Simulation summary

two-terminal structure with hcp Ru(0001) leads joined by a B1-phase TiN(001) film of 4 atomic planes, listed from the bottom up, matched at 16:11:16 surface cells, strained by up to 2.1%, each crystal's close-packed rows turned from the last one's by 4° then 4°; DFT-r2SCAN (remark: an idealized interface); interlayer spacing between the lower Ru and the TiN: 2.25 Å; shortest Ru-N distance across the bottom TiN/Ru interface: 2.17 Å; shortest Ru-Ti distance across the bottom TiN/Ru interface: 2.43 Å